{"formula": "a Si dangling bond (backed by three C) near the interface of SiO2 on the polar faces of 4H-SiC", "case": "0.8 Å into the 4H-SiC from interface 1, the Si face, (0001), of 4H-SiC against SiO2, total charge 0, reaction: Si• + H2 → Si-H + H", "xc": "HSE06", "remark": "one path at one site in one model; the released atom ends up bonded, not free; this method missed its lab check", "initial-state energy relative to the isolated neutral dangling bond and gas-phase H2 [eV]": 0.12, "ΔE_TS vs. DB⁰ + H2(g) [eV]": 1.03, "final-state energy relative to the isolated neutral dangling bond and gas-phase H2 [eV]": -1.03, "reaction energy from isolated reactants to isolated products [eV]": 0.91}
{"formula": "a Si dangling bond (backed by two Si and one Ge) near the interface of HfO2/SiO2 on Si0.5Ge0.5(001) strained to Si", "case": "0.5 Å into the Si0.5Ge0.5 from interface 1, the upper (001) face of Si0.5Ge0.5 against SiO2, total charge 0, reaction: Si• + H2 → Si-H + H", "xc": "HSE06", "remark": "one path at one site in one model; the bonds that change differ from those named; the released atom ends up bonded, not free; this method missed its lab check", "initial-state energy relative to the isolated neutral dangling bond and gas-phase H2 [eV]": -0.20, "ΔE_TS vs. DB⁰ + H2(g) [eV]": 1.23, "final-state energy relative to the isolated neutral dangling bond and gas-phase H2 [eV]": 0.01, "reaction energy from isolated reactants to isolated products [eV]": 1.07}
{"formula": "•N≡Ga3 center near the SiO2 interface with polar GaN surfaces", "case": "1.0 Å into the GaN from interface 2, the N face, (000-1), of GaN against SiO2, total charge 0, reaction: N• + H2 → N-H + H", "xc": "r2SCAN+rVV10", "remark": "one path at one site in one model; the reactants have a lower arrangement; not checked against measurements", "initial-state energy relative to the isolated neutral dangling bond and gas-phase H2 [eV]": 0.61}
{"formula": "near-interfacial Si DB (back bonds to 2 O and 1 Si) in the SiO2/Si0.75Ge0.25(110) structure with Si0.75Ge0.25 constrained in-plane to the Si lattice", "case": "1.4 Å into the amorphous SiO2 from interface 1, total charge 0, reaction: Si• + H2 → Si-H + H", "xc": "HISS", "remark": "one path at one site in one model; the released atom ends up bonded, not free; the same calculation in HSE06 missed its lab check", "initial-state energy relative to the isolated neutral dangling bond and gas-phase H2 [eV]": 0.12, "ΔE_TS vs. DB⁰ + H2(g) [eV]": 0.95, "final-state energy relative to the isolated neutral dangling bond and gas-phase H2 [eV]": 0.14, "reaction energy from isolated reactants to isolated products [eV]": 0.64}
{"formula": "a Si dangling bond (backed by two Si and one O) near the interface of SiO2 on Si(001) under 1.5% biaxial tension", "case": "0.7 Å into the Si from interface 2, total charge 0, reaction: Si• + H2 → Si-H + H", "xc": "r2SCAN", "remark": "one path at one site in one model; the released atom ends up bonded, not free; the same calculation in HSE06 missed its lab check", "initial-state energy relative to the isolated neutral dangling bond and gas-phase H2 [eV]": 0.49, "ΔE_TS vs. DB⁰ + H2(g) [eV]": 0.96, "final-state energy relative to the isolated neutral dangling bond and gas-phase H2 [eV]": 0.40, "reaction energy from isolated reactants to isolated products [eV]": 1.27}
{"formula": "dangling bond of Si3≡C• type near the Al2O3/4H-SiC(0001) interface", "case": "0.9 Å into the 4H-SiC from interface 2, the C face, (000-1), of 4H-SiC against Al2O3, total charge 0, reaction: C• + H2 → C-H + H", "xc": "HSE06", "remark": "one path at one site in one model; the released atom ends up bonded, not free; this method missed its lab check", "initial-state energy relative to the isolated neutral dangling bond and gas-phase H2 [eV]": 0.92, "ΔE_TS vs. DB⁰ + H2(g) [eV]": 0.95, "reaction energy from isolated reactants to isolated products [eV]": 0.26}
{"formula": "near-interface N dangling bond back-bonded to two Si for Si3N4 on polar GaN faces", "case": "5.5 Å into the amorphous Si3N4 from interface 1, the Ga face, (0001), of GaN against Si3N4, total charge 0, reaction: N• + H2 → N-H + H", "xc": "HSE06", "remark": "one path at one site in one model; an end point may not be fully relaxed; not checked against measurements", "initial-state energy relative to the isolated neutral dangling bond and gas-phase H2 [eV]": 1.11, "reaction energy from isolated reactants to isolated products [eV]": -0.23}
{"formula": "Ge dangling bond back-bonded to three Ge atoms near the GeO2/Ge(001) interface (model 2)", "case": "2.3 Å into the Ge from interface 1, total charge 0, reaction: Ge• + H2 → Ge-H + H", "xc": "HISS", "remark": "one path at one site in one model; the released atom ends up bonded, not free; not checked against measurements", "initial-state energy relative to the isolated neutral dangling bond and gas-phase H2 [eV]": 0.09, "ΔE_TS vs. DB⁰ + H2(g) [eV]": 1.31, "reaction energy from isolated reactants to isolated products [eV]": 1.31}
{"formula": "a Ga dangling bond (backed by three N) near the interface of Al2O3 on Al0.25Ga0.75N(0001)", "case": "0.9 Å into the Al0.25Ga0.75N from interface 1, the Ga face, (0001), of Al0.25Ga0.75N against Al2O3, total charge 0, reaction: Ga• + H2 → Ga-H + H", "xc": "r2SCAN", "remark": "one path at one site in one model; not checked against measurements", "initial-state energy relative to the isolated neutral dangling bond and gas-phase H2 [eV]": 0.85, "ΔE_TS vs. DB⁰ + H2(g) [eV]": 1.48, "final-state energy relative to the isolated neutral dangling bond and gas-phase H2 [eV]": 1.41, "reaction energy from isolated reactants to isolated products [eV]": 1.41}
{"formula": "unsaturated Si bond on an Si atom bonded to one Ge, one O and one Si near the interface of HfO2/SiO2 on Si0.75Ge0.25(001) with the in-plane lattice constant of Si", "case": "0.6 Å into the Si0.75Ge0.25 from interface 1, the upper (001) face of Si0.75Ge0.25 against SiO2, total charge 0, reaction: Si• + H2 → Si-H + H", "xc": "HISS", "remark": "one path at one site in one model; the released atom ends up bonded, not free; the same calculation in HSE06 missed its lab check", "initial-state energy relative to the isolated neutral dangling bond and gas-phase H2 [eV]": 0.11, "ΔE_TS vs. DB⁰ + H2(g) [eV]": 1.14, "final-state energy relative to the isolated neutral dangling bond and gas-phase H2 [eV]": 0.12, "reaction energy from isolated reactants to isolated products [eV]": 0.93}
{"formula": "near-interface N dangling bond back-bonded to two Si for Si3N4 on polar Al0.25Ga0.75N faces", "case": "1.8 Å into the amorphous Si3N4 from interface 2, the N face, (000-1), of Al0.25Ga0.75N against Si3N4, total charge 0, reaction: among the atoms of N• + H2, a step that breaks N-H and N-H and forms N-Si, N-H and Si-H", "xc": "HISS", "remark": "one path at one site in one model; the dangling bond's spin starts on another atom; not checked against measurements", "initial-state energy relative to the isolated neutral dangling bond and gas-phase H2 [eV]": -2.36, "reaction energy from isolated reactants to isolated products [eV]": -0.26}
{"formula": "threefold-coordinated Si atom bonded to two Si and one O, close to the HfSiO4/Si(001) interface", "case": "0.6 Å into the Si from interface 2, the lower (001) face of Si against HfSiO4, total charge 0, reaction: Si• + H2 → Si-H + H", "xc": "LC-ωPBE", "remark": "one path at one site in one model; the released atom ends up bonded, not free; the same calculation in HSE06 missed its lab check", "initial-state energy relative to the isolated neutral dangling bond and gas-phase H2 [eV]": 0.15, "ΔE_TS vs. DB⁰ + H2(g) [eV]": 1.22, "final-state energy relative to the isolated neutral dangling bond and gas-phase H2 [eV]": -0.43, "reaction energy from isolated reactants to isolated products [eV]": 0.92}
{"formula": "Ge•(Si₂Ge) dangling bond near the relaxed Si0.5Ge0.5(001)/SiO2 boundary", "case": "0.5 Å into the Si0.5Ge0.5 from interface 2, total charge 0, reaction: Ge• + H2 → Ge-H + H", "xc": "LC-ωPBE", "remark": "one path at one site in one model; the released atom ends up bonded, not free; the reactants have a lower arrangement; the same calculation in HSE06 missed its lab check", "initial-state energy relative to the isolated neutral dangling bond and gas-phase H2 [eV]": 0.79}
{"formula": "near-interface Ga dangling bond backed by three As, HfO2 on GaAs(110)", "case": "1.0 Å into the GaAs from interface 2, the lower (110) face of GaAs against HfO2, total charge 0, reaction: Ga• + H2 → Ga-H + H", "xc": "r2SCAN", "remark": "one path at one site in one model; the released atom ends up bonded, not free; not checked against measurements", "initial-state energy relative to the isolated neutral dangling bond and gas-phase H2 [eV]": 0.30, "ΔE_TS vs. DB⁰ + H2(g) [eV]": 0.82, "final-state energy relative to the isolated neutral dangling bond and gas-phase H2 [eV]": 0.24, "reaction energy from isolated reactants to isolated products [eV]": 1.57}
{"formula": "a Si dangling bond (backed by three Si) near the interface of Al2O3 on Si(001)", "case": "0.9 Å into the Si from interface 1, the upper (001) face of Si against Al2O3, total charge 0, reaction: Si• + H2 → Si-H + H", "xc": "LC-ωPBE", "remark": "one path at one site in one model; the bonds that change differ from those named; the released atom ends up bonded, not free; the same calculation in HSE06 missed its lab check", "initial-state energy relative to the isolated neutral dangling bond and gas-phase H2 [eV]": 0.36, "ΔE_TS vs. DB⁰ + H2(g) [eV]": 1.41, "final-state energy relative to the isolated neutral dangling bond and gas-phase H2 [eV]": -0.35, "reaction energy from isolated reactants to isolated products [eV]": 1.22}
{"formula": "near-interface Ga dangling bond backed by three N, Al2SiO5 on GaN(0001)", "case": "0.9 Å into the GaN from interface 1, the Ga face, (0001), of GaN against Al2SiO5, total charge 0, reaction: Ga• + H2 → Ga-H + H", "xc": "LC-ωPBE", "remark": "one path at one site in one model; the released atom ends up bonded, not free; not checked against measurements", "initial-state energy relative to the isolated neutral dangling bond and gas-phase H2 [eV]": 1.10, "ΔE_TS vs. DB⁰ + H2(g) [eV]": 1.61, "reaction energy from isolated reactants to isolated products [eV]": 1.22}